DFT results

Crystal	System	Theory	Remark	Density of states at the Fermi level in cation plane 1 [per eV per cation]	Density of states at the Fermi level in cation plane 2 [per eV per cation]	Density of states at the Fermi level in cation plane 3 [per eV per cation]	Density of states at the Fermi level in cation plane 4 [per eV per cation]	Density of states at the Fermi level in cation plane 5 [per eV per cation]	Density of states at the Fermi level in cation plane 6 [per eV per cation]
a shorted capacitor of polar (Pca21) HfO2 (111) between Ru(0001) electrodes	6 cation planes thick, hcp Ru strained to fit the film, abrupt single-domain model, polarization counted from cubic fluorite, polarized from bottom to top, with one O vacancy just under cation plane 6 from the bottom (by its place in the cubic fluorite), on a site that is fourfold in the bulk, one per 45 Å², neutral cell, planes counted from the interface that the polarization points away from	r2SCAN+rVV10	not checked against measurements; the vacancy moved to another sort of site, and these values are for that one	0.12	0.0057	0.00029	0.00044	0.0096	0.19
short-circuited Mo(110)/Pca2_1-Hf<sub>0.5</sub>Zr<sub>0.5</sub>O<sub>2</sub>(001)/Mo(110) heterostructure	8 cation planes thick, ordered alloy, bcc Mo strained to fit the film, single domain, polarization counted from cubic fluorite, with Ge in place of all the outermost cations at its top interface, polarized away from the top interface, planes counted from the interface that the polarization points away from	r2SCAN+rVV10	not checked against measurements; an interface reacted; the film became distorted at an interface	0.044	0.0035	0.00043	3e-05	3.9e-05	0.00055
a shorted capacitor of wurtzite Al0.67Sc0.33N (0001) on Pt(111) and under Pd(111)	8 cation planes thick, ordered alloy with zigzag chains of the rarer cation, fcc Pt and fcc Pd strained to fit the film, abrupt single-domain model, polarized away from the top interface, planes counted from the interface that the polarization points away from	r2SCAN+rVV10	not checked against measurements	0.022	0.0046	0.00052	0.00013	0.00029	0.00067
short-circuited Zr(0001)/wurtzite Ga<sub>0.67</sub>Sc<sub>0.33</sub>N(0001)/Zr(0001) capacitor	8 cation planes, ordered zigzag-chain alloy, hcp Zr strained to match the film, single-domain, plane count beginning at the interface the polarization points away from	r2SCAN+rVV10	not checked against measurements; an interface reacted	0.25	0.019	0.0019	0.00031	0.00086	0.0086
MFM capacitor at V = 0 (film: Pca21 Hf<sub>0.5</sub>Zr<sub>0.5</sub>O<sub>2</sub> (001), both electrodes: RuO<sub>2</sub> (100) with O termination)	6 cation planes thick, ordered alloy, rutile RuO2 strained to fit the film, abrupt single-domain model, polarization counted from cubic fluorite, polarity named as it started, planes counted from the interface that the polarization points away from	r2SCAN+rVV10	not checked against measurements; the film distorted out of its phase	0.050	0.0028	0.00032	0.00026	0.0030	0.055
TaC/Al<sub>0.75</sub>Y<sub>0.25</sub>N/TaC stack in short circuit ((0001)-oriented wurtzite film, Ta-terminated (111) electrodes)	8 cation layers thick, ordered alloy with zigzag minority-cation chains, rocksalt TaC strained to match the film, abrupt interfaces, single domain, layers numbered from the interface the polarization points away from	r2SCAN+rVV10	not checked against measurements; the electrode is strained by up to 6.2%	0.072	0.0053	0.00087	0.00010	0.00017	0.0013
short-circuited Hf(0001)/Pca2_1-ZrO<sub>2</sub>(001)/Hf(0001) heterostructure	8 cation planes thick, hcp Hf strained to fit the film, abrupt single-domain model, polarization counted from cubic fluorite, planes counted from the interface that the polarization points away from	r2SCAN+rVV10	not checked against measurements	0.13	0.0098	0.0016	0.00044	0.0012	0.016
tetragonal P4mm PbZr<sub>0.5</sub>Ti<sub>0.5</sub>O<sub>3</sub>(001) ferroelectric capacitor with Rh(001) electrodes under short-circuit boundary conditions	17 cation planes thick, ending in (Zr,Ti)O2, ordered alloy, fcc Rh strained to fit the film, abrupt single-domain model, planes counted from the interface that the polarization points away from	r2SCAN+rVV10	not checked against measurements; the electrode is strained by up to 6.0%	0.063	0.0069	0.0020	0.00016	6.8e-05	6.8e-06
CoSi<sub>2</sub>/Ga<sub>0.67</sub>Sc<sub>0.33</sub>N/CoSi<sub>2</sub> stack in short circuit ((0001)-oriented wurtzite film, Si-terminated (111) electrodes)	8 cation planes thick, ordered alloy with zigzag chains of the rarer cation, fluorite-type CoSi2 strained to fit the film, abrupt single-domain model, planes counted from the interface that the polarization points away from	r2SCAN+rVV10	not checked against measurements	0.018	0.0013	0.00020	5e-05	0.00017	0.0017
wurtzite Al<sub>0.67</sub>Sc<sub>0.33</sub>N(0001) film sandwiched between two Mo(110) electrodes under short-circuit boundary conditions	8 cation planes thick, ordered alloy with zigzag chains of the rarer cation, bcc Mo strained to fit the film, abrupt single-domain model, with Al in place of all the outermost cations at its top interface, polarized toward the top interface, planes counted from the interface that the polarization points away from	r2SCAN+rVV10	not checked against measurements	0.040	0.0045	0.00059	9.5e-05	0.00024	0.0012
a shorted capacitor of polar (Pca21) Hf0.5Zr0.5O2 (001) on Ti-ended TiN(111) and under Ir(111)	8 cation planes thick, ordered alloy, rock-salt TiN and fcc Ir strained to fit the film, abrupt single-domain model, polarization counted from cubic fluorite, polarized toward the top interface, planes counted from the interface that the polarization points away from	r2SCAN+rVV10	not checked against measurements; the top electrode is strained by up to 6.9%	0.15	0.0056	0.00047	4e-05	2.8e-05	0.00041
MFM capacitor at V = 0 (film: Pca21 Hf<sub>0.5</sub>Zr<sub>0.5</sub>O<sub>2</sub> (001), both electrodes: TiB<sub>2</sub> (0001) with Ti termination)	8 cation planes thick, ordered alloy, AlB2-type TiB2 strained to fit the film, abrupt single-domain model, polarization counted from cubic fluorite, polarized from bottom to top, with one O moved from the film's outermost layer into the electrode at the top interface, one per 79 Å², neutral cell, planes counted from the interface that the polarization points away from	r2SCAN+rVV10	not checked against measurements	0.12	0.010	0.0012	0.0012	0.012	0.10
NbN/Al<sub>0.86</sub>Sc<sub>0.14</sub>N/NbN stack in short circuit ((0001)-oriented wurtzite film, N-terminated (111) electrodes)	8 cation planes, ordered alloy with zigzag chains of the minority cation, rock-salt NbN strained to the film, single domain, planes counted from the interface the polarization points away from	r2SCAN+rVV10	not checked against measurements; an electrode reconstructed; an interface reacted	0.00048	3.8e-05	1.3e-05	5e-06	2.7e-05	8.4e-05
polar o-Hf<sub>0.5</sub>Zr<sub>0.5</sub>O<sub>2</sub>(001) (space group Pca2_1) between ZrN(001) electrodes in short circuit	N = 8 cation planes, ordered alloy, strained rock-salt ZrN fitted to the film, atomically sharp single-domain model, polarization referenced to cubic fluorite, plane index rising from the interface P points away from	r2SCAN+rVV10	not checked against measurements	0.025	0.0010	9.1e-05	2.2e-05	0.00011	0.0014